First-principles data

In7Te10 [R32] | r2SCAN+rVV10 | bulk modulus B0 20 GPa
KNaSr2Ir6Si6 [P4mm] | r2SCAN+rVV10 | volume 19.0 Å³ per atom
ReAlGe [Cmcm], (001) surface | r²SCAN (remark: on (001), next to Re) | E_ads(dissociated H2, adjacent fragments, r2SCAN) -1.55 eV
AgGaSi3H2Cl3 [#12] | HSE06 with spin-orbit coupling where it matters, at 300 K | density of states effective mass of holes calculated with the HSE06 hybrid functional 1.24 m_0
Tb2Ge2O7 (terbium digermanate) [#227] | an optimally tuned hybrid (PBE-based) (remark: 4f levels left out) | calculated optimally tuned hybrid-functional separation between the lowest direct gap and the fundamental gap 0.14 eV | optimally tuned αSR 26.3 % | quadratic spread of the Wannier function used to tune the functional 1.06 Å²
Cs2La2S3 [P-6m2], (0001) surface | r2SCAN+rVV10 | E_vac − EF 1.99 eV
InSiTe3 [#162] | HSE06+D3 | calculated smallest direct gap 1.25 eV | calculated E_gap with SO coupling 0.64 eV | crystal density 6.01 g/cm3 | formation energy ΔEcp relative to the most competing phases -61 meV per atom
Co3NiPt5 [C2], (001) surface | r²SCAN | surface formation energy 1.59 J/m^2
LiCuAl2S4 [#82] | r²SCAN | EST(h⁺) 0.17 eV | depth of the in-gap state of the self-trapped hole 0.39 eV
Ir4Ga [#139] | PBEsol | volume 14.0 Å³ per atom
Ag4PbBi2CdCr16O56 [#79] | r²SCAN | formation energy -1.56 eV/atom
In8V7O28(PO4) [#35] | r2SCANh | volume 13.3 Å³ per atom
Th2Ru2In [#65] | PBEsol | magnetic moment 0.00 μB per atom
ScCu3Al2 [Cmmm] | r²SCAN | volume 14.7 Å³ per atom
NbCuAg [P-6m2], (0001) surface | r²SCAN | surface formation energy 1.92 J/m^2
Eu3(BO3)2 [C2/c], (11-1) surface | r²SCAN | surface formation energy 0.76 J/m^2